DFT results

[HISS] Ni2PtCoSi4 (space group I4mm, tetragonal), biaxially strained by -1.2% in the (001) plane: density of states within about 0.2 eV of the Fermi level = 0.170 states/eV per atom, energy relative to the unstrained cell = 3.824 meV/atom, mean in-plane stress, positive in tension = -4.433 GPa